First-principles data

crystal	symmetry	system	theory	binding energy of one added H atom [eV]	volume that one added H atom takes up [Å³]	change of the cell's net moment with one H atom added [μB]
Sc3InHfN5	No. 160	interstitial H atom	DFT (r2SCAN)	-1.41	3.9	0.00